compound; case; theory; result
P42/nmc tetragonal Hf0.75Zr0.25O2, Ca on 3.12% of cation sites, compensating O vacancies on 1.56% of O sites; no applied stress, one SQS realization with cell contents Hf23Zr8CaO63; r²SCAN+rVV10; "mean Ca charge state from Bader partitioning, positive for electron loss 1.58 e; mean Hf charge state from Bader partitioning, positive for electron loss 2.74 e; mean Zr charge state from Bader partitioning, positive for electron loss 2.70 e; mean O charge state from Bader partitioning, positive for electron loss -1.37 e"
Ca/W co-doped tetragonal Hf0.5Zr0.5O2 (P42/nmc) with 3.12% Ca and 3.12% W on the cation sites; no applied stress, one SQS realization with cell contents Hf15Zr15CaWO64; r²SCAN+rVV10; "mean Ca charge state from Bader partitioning, positive for electron loss 1.59 e; mean Hf charge state from Bader partitioning, positive for electron loss 2.74 e; mean Zr charge state from Bader partitioning, positive for electron loss 2.70 e; mean W charge state from Bader partitioning, positive for electron loss 3.08 e; mean O charge state from Bader partitioning, positive for electron loss -1.35 e"